Calculated properties

With DFT (r2SCAN), we obtain for Ce2O2Te (cerium oxytelluride) (I4/mmm) a Ce 5d electron count per atom (filled states) of 1.4, a normalized first moment of the occupied Ce 5d projected density of states about the VBM of -4.91 eV, a Ce 4f electron count per atom (filled states) of 1.2, a normalized first moment of the occupied Ce 4f projected density of states about the VBM of -0.69 eV, an O 2p electron count per atom (filled states) of 4.7 and a normalized first moment of the occupied O 2p projected density of states about the VBM of -5.00 eV.
Calculations on Y2MnFeGe2C (Cm) with DFT (r2SCAN) yield a stiffness coefficient c46 of 5.6 GPa.
Calculations on Mg(ClO3)2·6H2O (P2_1/c) with r2SCAN+rVV10 yield a m_e* (6° from [001]) of 2.9 m_0, an electron effective mass along [010] of 3.7 m_0 and an effective mass of conduction electrons along a direction inclined 6° to the reciprocal lattice vector a* of 12 m_0.
Calculations on Mg2CuGa8 (P4/mmm) with DFT (r2SCAN) yield a bare conduction-electron plasma energy E_p of 8.22 eV, a minimum Drude plasma frequency over polarization directions of 7.70 eV, a lowest plasmon energy of 13.89 eV, a LSPR quality factor −ε′/ε″ (λ = 633 nm) of 1.4, a solar absorptivity of the opaque material of 15 % and a luminous transmittance of a 10 nm thick film of 11 %.
Calculations on LaMg2Ga (Cmcm) with DFT (r2SCAN) yield a lanthanum electric field gradient (V_zz) of 11.9 ×10²¹ V/m², a η of the EFG at La of 0.58, an absolute value of eQV_zz/h at the lanthanum nucleus of 59.4 MHz, a highest La NQR frequency of 12.3 MHz, a magnesium electric field gradient (V_zz) of -0.40 ×10²¹ V/m² and a η of the EFG at Mg of 0.58.
Calculations on strontianite (strontium carbonate) (Pnma) with r2SCAN + SOC yield a r2SCAN band gap with spin-orbit coupling of 5.14 eV.
With r2SCAN + SOC, we obtain for BaPO3F (barium monofluorophosphate) (P2_1/c) a spin splitting of the valence band of 0.00 meV, a spin-splitting coefficient α_VB of 0.00 eV Å, a conduction-electron spin splitting of 0.00 meV and a conduction band spin splitting parameter α_c of 0.00 eV Å.
With DFT (r2SCAN), we obtain for CdTiSiO5 (C2/c) a nearest-neighbour Si–O distance of 1.63 angstrom, a nearest-neighbour Ti–O distance of 1.88 angstrom and a nearest-neighbour Cd–O distance of 2.20 angstrom.
Calculations on KCu2P (I41/amd) with r2SCAN shifted to the HSE06 gap yield a long-wavelength index of refraction of 2.95, an electronic contribution to the dielectric constant of 8.71, an index of refraction n for 589 nm light of 4.29, a long-wavelength birefringence of 0.267, a Δn(589 nm) of 0.268 and an absorption threshold for vertical transitions at α = 1 μm⁻¹ of 1.42 eV.
Calculations on Ca3Ni6GaB2 (R-3m) with DFT (r2SCAN) yield a mean atomic volume of 13.7 Å^3/atom.
Calculations on CrNi6Rh2 (C2/m) with DFT (r2SCAN) yield a Ni–Ni nearest-neighbor distance of 2.47 angstrom, a nearest-neighbour Ni–Rh distance of 2.51 angstrom and a nearest-neighbour Cr–Rh distance of 2.55 angstrom.
With DFT (r2SCAN), we obtain for CoPtZnGa (F-43m) a mean atomic volume of 13.3 Å^3/atom.
Calculations on Sc3ZrCo4 (P4/mmm) with DFT (r2SCAN) yield a net magnetization of 0.20 μB per atom.
Calculations on Ba3SrAg4 (Pmm2) with DFT (r2SCAN) (remark: metallic, and in good metals electrons carry most of the heat) yield a bulk modulus divided by modulus of rigidity of 2.07, a longitudinal wave velocity of 2.68 km/s, a transverse elastic wave velocity v_t of 1.45 km/s, an average speed of sound of 1.62 km/s, a T_D of 147 K and a lower limit of lattice thermal conductivity of 0.29 W m⁻¹ K⁻¹.
Calculations on Mg6RhPd (I4/mmm) with DFT (r2SCAN) yield a L* (CIELAB colour) of 83, an a* of 1, a CIELAB yellow-blue coordinate b* of -5 and a chroma (C*_ab) of 5.
With DFT (r2SCAN), we obtain for Sr3InGa3 (C2/m) a Ga 4p electron count per atom (filled states) of 2.7 and a band center ε_4p − E_F of occupied Ga states of -1.68 eV.
Calculations on Hf2ZrNi2Pd2As4 (Pm) with DFT (r2SCAN) yield a zirconium electric field gradient (V_zz) of -2.67 ×10²¹ V/m², a η of the EFG at Zr of 0.25, an absolute value of eQV_zz/h at the zirconium nucleus of 11.4 MHz and a highest Zr NQR frequency of 3.37 MHz.
With DFT (r2SCAN), we obtain for BiGaSeO6 (P-31c) a band gap pressure coefficient of 12.2 meV/GPa, a calculated hydrostatic deformation potential of the gap (dE_g/dlnV) of -1.89 eV, a calculated dE_g^dir/d ln V of -0.54 eV and a bulk modulus of 155 GPa.
Calculations on MnPtTiO6 (P-31c) with r2SCAN+U yield a Neel temperature of 22 K, a T_MF of 30 K, a Curie–Weiss temperature of -42 K, a magnon band width of 6.2 meV, a highest magnon speed of 4.1 km/s and a lowest magnon propagation speed of 2.1 km/s.
Calculations on KPbTiCl6 (Cc) with r2SCAN+U+rVV10 yield an absolute local spin moment on Ti including SOC of 0.82 Bohr magnetons and a total spin magnetic moment with spin-orbit coupling of 1.00 μB per formula unit.
With r2SCAN+rVV10, we obtain for C11H20AuClN4O (P-1) an electron density-of-states effective mass of 3.6 m_0, an effective density of states in the conduction band at 300 K of 1.7e+20 cm⁻³, an energy distance from the lowest conduction band to the next of 0.93 eV, a hole effective mass of 2.9 m_0, a hole DOS mass m_dh of 5.1 m_0 and an effective valence band density of states (300 K) of 2.9e+20 cm⁻³.
With hybrid DFT (HSE06), we obtain for Cs2K5O2Cl3 (I4/mmm) a calculated energy band gap of 2.47 eV.
With DFT (r2SCAN), we obtain for Ir4GaAl3 (P4/mmm) a N(E_F) of 0.20 per eV per atom.
With DFT (r2SCAN), we obtain for SrLaPdAu (Amm2) a plasma frequency of 3.93 eV, an rms Fermi velocity ⟨v_F²⟩^(1/2) of 4.68 ×10⁵ m/s, an interconnect figure of merit ρλ of 16.0 ×10⁻¹⁶ Ω m², a min. plasma freq. of 3.18 eV, a maximum plasma frequency of 4.46 eV and a best-axis ρλ of 13.2 ×10⁻¹⁶ Ω m².
With DFT (r2SCAN), we obtain for Ta4GaC2As (P-6m2) (remark: metallic, and in good metals electrons carry most of the heat) a Wiedemann–Franz electronic thermal conductivity at 300 K of 38 W m⁻¹ K⁻¹, a bulk modulus divided by modulus of rigidity of 1.72, a longitudinal wave velocity of 5.43 km/s, a transverse elastic wave velocity v_t of 3.11 km/s, an average speed of sound of 3.45 km/s, a T_D of 424 K and a lower limit of lattice thermal conductivity of 1.1 W m⁻¹ K⁻¹.
With r2SCAN+U, we obtain for La3Co2ScO9 (P-3m1) an electron band mass of 1.00 m_0.
With DFT (r2SCAN), we obtain for TiNb2V (P4/mmm) an average Bader charge of Ti of 0.78 e, an average Bader charge of Nb of -0.44 e and an average Bader charge of V of 0.10 e.
With r2SCAN + SOC, we obtain for Rb4Y3ScS8 (R-3m) a spin splitting of the valence band of 0.00 meV, a spin-splitting coefficient α_VB of 0.00 eV Å, a conduction-electron spin splitting of 0.00 meV and a conduction band spin splitting parameter α_c of 0.00 eV Å.
Calculations on TiW (P4/nmm) with DFT (r2SCAN) yield an imaginary part of the interband dielectric function at 0.5 eV of 40, an imaginary part of the interband dielectric function at 0.75 eV of 39, an imaginary part of the interband dielectric function at 1 eV of 41, an imaginary part of the interband dielectric function at 1.25 eV of 29, an imaginary part of the interband dielectric function at 1.5 eV of 28 and an imaginary part of the interband dielectric function at 2 eV of 25.
Calculations on NbOF3 (P212121) with DFT (r2SCAN) yield a convex hull distance ΔE_hull of 0.0 meV per atom, a cohesive energy per atom of 5.64 eV/atom and a ρ_calc of 4.14 g cm⁻³.
With DFT (r2SCAN), we obtain for Sc2TaPt9 (P4/mmm) an absolute value of eQV_zz/h at the tantalum nucleus of 245 MHz and a highest Ta NQR frequency of 52.5 MHz.
With DFT (r2SCAN), we obtain for Mg3Ag5Sn (P6_3/mcm) a R(450 nm) of 75 %, a R(550 nm) of 77 %, a R(633 nm) of 78 % and a R(650 nm) of 78 %.